When electrons in the conduction band of gallium sesquisulfide (Ga2S3) [R-3m] is calculated with HSE06 + spin-orbit coupling, the 300 K Seebeck coefficient when doped to 1e+18 carriers per cubic centimeter is -432 μV K⁻¹, the 300 K Seebeck coefficient when doped to 1e+19 carriers per cubic centimeter is -240 μV K⁻¹, the 300 K Seebeck coefficient when doped to 1e+20 carriers per cubic centimeter is -85 μV K⁻¹ and the 300 K Seebeck coefficient when doped to 1e+21 carriers per cubic centimeter is -27 μV K⁻¹. When AsP5 [Cm] (at 600 K) is calculated with r²SCAN+rVV10, the median phonon MFP for thermal transport is 31 nm, the median vg of heat-carrying phonons is 2.8 km s⁻¹ and the median phonon scattering time for heat-carrying modes is 10 ps. We ran r2SCAN on CuO4PdZn [Imma] (at T = 300 K) and found that its size of cubic forces relative to harmonic forces in per cent for classical thermal motion is 16, its four-phonon percentage of the total scattering rate of heat-carrying phonons is 5 and its percentage of lattice thermal conductivity from wave-like tunnelling is 1. When Cu2Ge3O8 [C2/m] (at T = 600 K) is calculated with r2SCAN, the κL is 5.2 W/m-K, the κL (isotopically pure) is 5.3 W/m-K, the lattice thermal conductivity including grain-boundary scattering (100 nm grains) is 4.0 W/m-K, the phonon thermal diffusivity Dph is 1.4 mm²/s, the ρc_v is 3.67 MJ/(m³ K) and the heat-capacity-weighted anharmonic linewidth-to-frequency ratio in percent is 4.1. When holes in PbFCl-type PrOCl [P4/nmm] is calculated with HSE06, the 300 K Seebeck coefficient when doped to 1e+18 carriers per cubic centimeter is 772 μV K⁻¹, the 300 K Seebeck coefficient when doped to 1e+19 carriers per cubic centimeter is 573 μV K⁻¹, the 300 K Seebeck coefficient when doped to 1e+20 carriers per cubic centimeter is 376 μV K⁻¹ and the 300 K Seebeck coefficient when doped to 1e+21 carriers per cubic centimeter is 184 μV K⁻¹. When Ba2Bi2O5 [P21/c] is calculated with r2SCAN, the mean onsite force constant of the barium atoms is 94 N/m, the mean onsite force constant of the bismuth atoms is 269 N/m and the mean onsite force constant of the oxygen atoms is 122 N/m. We ran r2SCAN on BMgNaO3 [C2/c] and found that its mean onsite force constant of the sodium atoms is 50 N/m, its mean onsite force constant of the magnesium atoms is 177 N/m, its mean onsite force constant of the boron atoms is 638 N/m and its mean onsite force constant of the oxygen atoms is 320 N/m. When p-type carriers in AuDyGe [P63mc] is calculated with r²SCAN + spin-orbit coupling (remark: The undoped crystal's own electrons and holes change the coefficient by 10 μV/K or more up to 10²⁰ per cm³ at 300 K, up to 10²⁰ at 600 K and up to 10²⁰ at 900 K, and the second set's often at heavier doping and lower temperature too. Those values, of which some even have their sign reversed, hang on the overlap, and on giving electrons and holes the same relaxation time. r2SCAN can close a real gap. In the DFT code and without spin-orbit coupling, HSE06 gives these bands no gap), the 900 K Seebeck coefficient when doped to 1e+18 carriers per cubic centimeter is -16 μV K⁻¹, the 900 K Seebeck coefficient when doped to 1e+19 carriers per cubic centimeter is -15 μV K⁻¹, the 900 K Seebeck coefficient when doped to 1e+20 carriers per cubic centimeter is -4 μV K⁻¹ and the 900 K Seebeck coefficient when doped to 1e+21 carriers per cubic centimeter is 47 μV K⁻¹. We ran r2SCAN on lithium yttrium molybdate (LiYMo2O8) [P-1] and found that its static k value is 12. We ran r2SCAN on LaSn [Cmcm] and found that its rms vibrational amplitude of lanthanum along a single axis at T = 298 K is 0.092 Å and its rms vibrational amplitude of tin along a single axis at T = 298 K is 0.098 Å. We ran r2SCAN on Ag2In2S6Si [Cc] and found that its atomic volume is 23 Å³ per atom. We ran r²SCAN+rVV10 on magnesium bromide (MgBr2) [P-3m1] and found that its rms vibrational amplitude of magnesium along a single axis at T = 298 K is 0.130 Å and its rms vibrational amplitude of bromine along a single axis at T = 298 K is 0.123 Å. We ran HSE06 + spin-orbit coupling on holes in HgBr2 [P-3m1] and found that its (S²σ/τ)_max at T = 300 K is 34 ×10¹⁰ W/(m K² s), its (S²σ/τ)_max at T = 600 K is 67 ×10¹⁰ W/(m K² s) and its (S²σ/τ)_max at T = 900 K is 84 ×10¹⁰ W/(m K² s). When Ba9Ge4O [I4/m] is calculated with r2SCAN, the Ba phonon band center is 69 cm⁻¹, the Ge phonon band center is 103 cm⁻¹ and the O phonon band center is 222 cm⁻¹. We ran r2SCAN on Cd2CuO8P2 [P-1] (at T = 300 K) and found that its median phonon MFP for thermal transport is 32 nm, its median vg of heat-carrying phonons is 2.4 km s⁻¹ and its median phonon scattering time for heat-carrying modes is 11 ps. When CdCu2Se3SnTe [Cm] is calculated with r²SCAN+rVV10, the formation energy is -0.4 eV/atom. We ran r²SCAN+rVV10 on trigonal zirconium molybdate [P-31c] (remark: has imaginary modes) and found that its frequency of the most unstable phonon mode is -21 cm⁻¹ and its maximum phonon wavenumber is 1022 cm⁻¹. When V2Si2O7 [P-1] is calculated with r²SCAN+U (remark: without LO-TO splitting), the highest optical phonon frequency at Γ is 1223 cm⁻¹. When C8H12CoN2O4S [Pmc21] is calculated with r²SCAN+rVV10, the computed E_gap is 1.7 eV. We ran r2SCAN on Cu2SiSe2S [Cmc21] (at 300 K) and found that its median phonon MFP for thermal transport is 190 nm, its median vg of heat-carrying phonons is 2.4 km s⁻¹ and its median phonon scattering time for heat-carrying modes is 65 ps. We ran HSE06 on potassium tellurite (K2TeO3) [P-3] and found that its electronic dielectric constant is 2.63, its index of refraction is 1.62, its linear birefringence is 0.057, its reflectivity below the band gap is 0.056 and its high-frequency polarizability α∞ is 10.1 Å³ per formula unit. When Ba2Bi2Mg [Cmc21] (at T = 600 K) is calculated with r²SCAN+rVV10, the lattice thermal conductivity along the a axis is 1.0 W/m-K, the lattice contribution to the b-axis thermal conductivity is 0.55 W/m-K and the lattice thermal conductivity κl in the c direction is 0.67 W/m-K. When Ba4In6O13 [Iba2] is calculated with r2SCAN, the Ba phonon band center is 105 cm⁻¹, the In phonon band center is 170 cm⁻¹ and the O phonon band center is 359 cm⁻¹. When COZr4 [Pnc2] is calculated with r2SCAN, the ħΩ_p is 2.2 eV, the root-mean-square Fermi velocity is 0.22 ×10⁶ m/s, the Allen–Dynes logarithmically averaged phonon energy is 21 meV, the ħω̄_2 is 28 meV, the λ⟨ω²⟩ is 510 meV² and the λ-weighted median phonon energy is 19 meV.